DFT results

Within r2SCAN, a dilute Ta impurity in ordered TiGe1.5Si0.5 (space group No. 20) (remark: it replaces Ti; with a chemical potential of -1.33 eV for the replaced atom) is found to have an E_sol relative to the pure solute element of -0.93 eV.

Within r2SCAN, a dilute Zr impurity in MnCuSr2O3S (space group No. 129) (remark: it replaces Mn; with a chemical potential of -2.03 eV for the replaced atom) is found to have an E_sol relative to the pure solute element of -6.07 eV.

A dilute Ti solute in L10 NiPt (space group P4/mmm) was studied in r2SCAN (remark: it replaces Ni; with a chemical potential of -0.16 eV for the replaced atom), where its E_sol relative to the pure solute element equals -2.97 eV.

A dilute Ba impurity in Sn2RhLa (space group No. 63) was studied in r2SCAN (remark: it replaces La; with a chemical potential of -1.98 eV for the replaced atom), where its E_sol relative to the pure solute element equals -1.26 eV.

A dilute Pt solute in La2Rh3Au4 (space group Fmmm) was studied in r2SCAN (remark: it replaces Rh; with a chemical potential of -0.08 eV for the replaced atom), where its E_sol relative to the pure solute element equals -0.81 eV.

A dilute Mn impurity in kotulskite (palladium monotelluride) was studied in r2SCAN (remark: it replaces Pd; with a chemical potential of -0.49 eV for the replaced atom), where its E_sol relative to the pure solute element equals -0.57 eV.

Within r2SCAN, a dilute Si impurity in Ga3Hf2 (space group No. 43) (remark: it replaces Ga; with a chemical potential of -0.39 eV for the replaced atom) is found to have an E_sol relative to the pure solute element of -0.60 eV.

Within r2SCAN, a dilute Mo solute in Au (space group Fm-3m) (remark: it replaces Au) is found to have an E_sol relative to the pure solute element of 1.28 eV, an enthalpy of solution at saturation of 1.28 eV, a volume difference relative to the pure host of -0.1 Å³ per solute atom, a solute magnetic moment of 2.3 μ_B and a strongest impurity–vacancy binding energy (vacancy on a neighbouring site) of -0.16 eV.

A dilute Ca solute in MnP-type NiSi (space group Pnma) was studied in r2SCAN (remark: it replaces Si; with a chemical potential of -0.31 eV for the replaced atom), where its E_sol relative to the pure solute element equals 1.30 eV.

Within r2SCAN, a dilute Se impurity in D023-Ga3Zr (remark: it replaces Ga; with a chemical potential of -0.16 eV for the replaced atom) is found to have an E_sol relative to the pure solute element of 0.56 eV.

A dilute Cu impurity in TaSiAs (space group No. 129) was studied in r2SCAN (remark: it replaces Si; with a chemical potential of -0.37 eV for the replaced atom), where its E_sol relative to the pure solute element equals 0.23 eV.

A dilute Sb solute in Eu2Mn5Al12 (space group R-3m) was studied in r2SCAN (remark: it replaces Al; with a chemical potential of -0.16 eV for the replaced atom), where its E_sol relative to the pure solute element equals 0.44 eV.